Computed values

According to GGA-PBEsol, the (001) SrTeO$_4$ surface (C2/c) (4.1 Å film) has a valence band maximum below the vacuum level of 5.82 eV.
According to EAM (force field), Fe$_3$Co$_8$NiPd (Cm) has an isotropic shear modulus μ (Hill approximation) of 50.01 GPa, an E$_{VRH}$ of 135.9 GPa, an ω$_{max}$(Γ) of the simulation cell of 289.0 cm-1, an enthalpy of mixing ΔH$_{mix}$ from the C2/m end members Fe$_3$Co$_8$Ni$_2$ and Fe$_3$Co$_8$Pd$_2$ of 1.701 meV atom⁻¹, a Poisson's ratio (Voigt–Reuss–Hill average) of 0.359 and a v$_L$ (polycrystal) of 5.059 km s⁻¹.
According to r²SCAN, the (101) surface of MoPt (P4/mmm) (4.5 Å film) (remark: doubtful) has a density of states N(E) averaged over approximately E$_F$ ± 0.2 eV of 1.099 states/eV per atom.
At the r²SCAN level, a (001)-oriented slab of Y$_5$InTe$_4$ (about 9 Å thick (on the ordered crystal's own axes), with Tl for the outermost In) shows a calculated electronic band gap of 0.00 eV.
According to r²SCAN, the (110) MgY$_2$Au surface (P4/mmm) (10.4 Å film) has a work function φ of 3.59 eV.
According to N12-SX, the (010) SnSi$_3$ surface (Imm2) (13.2 Å film, hydrogen-capped) has a calculated minimum vertical band gap of 1.118 eV.
At the r²SCAN level, Ag3Br4Cl (Cm) shows a mean interatomic distance between chlorine and its 2 nearest neighbouring atoms of 2.526 Å and a mean interatomic distance between bromine and its 2 nearest neighbouring atoms of 2.612 Å.
According to TM, the (11$\bar{2}$0) La$_2$SbSe surface (R$\bar{3}$m) (11.1 Å film) (remark: doubtful: it includes the strain energy of another functional's geometry) has a surface energy σ of 1.04 J m⁻².
At the r²SCAN level, Pd substituting for Ru in Ru2B3 (P63/mmc) (1 in 16) shows a density of states N(E) averaged over approximately E$_F$ ± 0.4 eV of 0.215 states/eV per atom.
At the MACE-MPA-0 (machine-learned potential) level, Ca$_4$Cu$_2$S$_5$O (C2/m) shows an isotropic shear modulus μ (Hill approximation) of 26.28 GPa, an E$_{VRH}$ of 69.02 GPa, an ω$_{max}$(Γ) of the simulation cell of 419.0 cm-1, a Poisson's ratio (Voigt–Reuss–Hill average) of 0.313, a v$_L$ (polycrystal) of 5.456 km s⁻¹ and a transverse wave speed c$_T$ in a polycrystalline solid of 2.846 km s⁻¹.
At the HSE level, SnGe$_2$SiO$_8$ (P2/m) shows a calculated widest DOS gap near the Fermi level E$_F$ of 3.901 eV and a calculated electronic gap between occupied and empty levels of 3.901 eV.
According to HISS, a (110) film of Zr2PdAl (about 11 Å thick, with Si for the outermost Al) has a calculated electronic band gap of 0.00 eV.